Computed values

Formula  Space group  Case  Functional  Result
TaN  P-6m2  WC-type structure, in shear on (10-11) along [-12-10], other stresses relaxed  DFT-PBEsol  true shear stress τ at γ = 19.2% 31.2 GPa; true shear stress τ at γ = 21% 29.9 GPa
GaN  P63mc  wurtzite structure, in shear on (10-10) along [-12-10], other stresses relaxed  DFT-PBEsol  true shear stress τ at γ = 1.4% 1.51 GPa; true shear stress τ at γ = 3.5% 3.76 GPa; true shear stress τ at γ = 7% 7.35 GPa; true shear stress τ at γ = 10.5% 10.7 GPa; true shear stress τ at γ = 14% 13.6 GPa; true shear stress τ at γ = 17.5% 16.0 GPa
aluminum nitride (AlN)  P6₃mc  ordered Be-for-Al substitution (1 per 8 Al sites), wurtzite structure, neutral Al7BeN8 cell of symmetry P3m1, in shear on (10-10) along [-12-10], other stresses relaxed  RPBE  true shear stress τ at γ = 21% 15.2 GPa; true shear stress τ at γ = 23.3% 15.5 GPa; true shear stress τ at γ = 24.5% 15.3 GPa; true shear stress τ at γ = 26.2% 14.9 GPa; true shear stress τ at γ = 28% 13.9 GPa
gallium arsenide (GaAs)  F4̄3m  under a constant hydrostatic pressure of 8 GPa, in shear on (111) along [11-2], other stresses relaxed, stress and strain counted from the hydrostatic state  DFT-PBEsol  true shear stress τ at γ = 21% 4.15 GPa; true shear stress τ at γ = 24.5% 4.09 GPa; true shear stress τ at γ = 28% 3.94 GPa
silicon (Si)  Fd3̄m  ordered Pb-for-Si substitution (1 per 16 Si sites), neutral Si15Pb cell of symmetry F-43m, in shear on (111) along [11-2], other stresses relaxed  DFT-PBEsol  true shear stress τ at γ = 1.4% 0.64 GPa; true shear stress τ at γ = 3.5% 1.52 GPa; true shear stress τ at γ = 7% 2.76 GPa; true shear stress τ at γ = 10.5% 3.72 GPa; true shear stress τ at γ = 14% 4.35 GPa; true shear stress τ at γ = 17.5% 4.78 GPa
indium phosphide (InP)  F4̄3m  ordered Ga-for-In substitution (1 per 8 In sites), neutral In7GaP8 cell of symmetry F-43m, in shear on (111) along [11-2], other stresses relaxed  DFT-r2SCAN  true shear stress τ at γ = 1.4% 0.39 GPa; true shear stress τ at γ = 3.5% 0.95 GPa; true shear stress τ at γ = 7% 1.77 GPa; true shear stress τ at γ = 10.5% 2.48 GPa; true shear stress τ at γ = 14% 3.08 GPa; true shear stress τ at γ = 17.5% 3.58 GPa